Simulation summary

Within r²SCAN+rVV10, the etch step (*O)3Si(OCH3) + HF(g) + H2O(g) → (*O)2SiF(OCH3) + *OH + H2O(g) (HF breaking the Si-O back bond, with H2O as the proton's relay) on low-cristobalite SiO2(101) with 4.9 OCH3 per square nanometre (periodic slab with a lateral area of 1.63 nm²) is found to have a vacuum-aligned HOMO level of the starting slab of -6.72 eV, a lowest unoccupied level of the slab relative to the vacuum level before reaction of -0.48 eV and a change in outward dipole moment per cell from the initial surface to the transition state of 0.15 e Å.